C16H14F2N2O2 (space group No. 2) by r2SCAN+rVV10 -> V/N 9.2 Å3/atom
Ir2InGa2 (space group No. 139) by r²SCAN -> ε_2^inter(3 eV) 14, ε_2^inter(5 eV) 11
Hf4BiSbP2 (space group No. 187) by r²SCAN -> unscreened Drude plasma energy 2.49 eV, lowest bare plasma energy over all polarisations 2.18 eV, energy of the lowest plasmon mode 18.77 eV, solar absorptance at zero transmittance 48 %, VLT (10 nm film) 30 %, width of the energy range where the principal components of Re ε differ in sign 0.00 eV
Na2Ba6Mn2Ta2O17 (space group No. 164) by r2SCAN+U -> formation energy -2.83 eV/atom
TaFeNiIr (space group No. 47) by r²SCAN -> average Bader charge of Ta 1.41 e, average Bader charge of Fe 0.17 e, average Bader charge of Ni -0.31 e, average Bader charge of Ir -1.26 e
Hf8C2N3 (space group No. 12) by r²SCAN -> plasma energy ħω_p 2.98 eV, Fermi velocity v_F (rms) 3.68 ×10⁵ m/s, product of electrical resistivity ρ and carrier mean free path λ 21.7 ×10⁻¹⁶ Ω m², smallest intraband plasma frequency 2.62 eV, maximum Drude plasma frequency 3.41 eV, ρλ along the most favorable axis 16.6 ×10⁻¹⁶ Ω m²
YHf2Zn6 (space group No. 191) by r²SCAN -> ε_2^inter(3 eV) 8.2, ε_2^inter(5 eV) 12
Ca2SeS (space group No. 166) by r²SCAN -> principal component of the electric field gradient at the calcium site 0.017 ×10²¹ V/m², electric field gradient asymmetry η at the calcium nucleus 0.00, absolute value of the nuclear quadrupole coupling constant of calcium 0.017 MHz, highest Ca NQR frequency 0.004 MHz, principal component of the electric field gradient at the selenium site 1.56 ×10²¹ V/m², electric field gradient asymmetry η at the selenium nucleus 0.00